rev-vdW-DF2//r²SCAN+rVV10 predicts that SiHMe3 adsorbed on Si(100)-(2×1), with one NH2 and one H on each dimer, and every NH2 on the same side of the row (coverage 0.85 per nm², intact) (remark: not checked against measurements) has an Ead (negative values indicate attraction to the surface) of -0.37 eV.

B2GP-PLYP-D3(BJ)//ωB97X-D3(BJ) gives gaseous SiOF (name: fluorooxosilicon) (remark: not checked against measurements) an IE_v of 10.84 eV, an EA (vertical) of 2.53 eV, an adiabatic electron affinity (AEA) of 2.86 eV and an anion vertical electron detachment energy (VEDE) of 3.27 eV.